Compound & Symmetry & System & Theory & Remark & (−/2−) thermodynamic transition level above the valence band edge [eV] & (−/2−) thermodynamic transition level below the conduction band edge [eV] \\
\hline
β-Ga2O3 & C2/m & K on Ga's site, on the 4i site with 6 O neighbours at a mean 2.00 Å & HSE06 & a lower state may be missing; the host's gap may be too narrow & 1.61 & 2.61 \\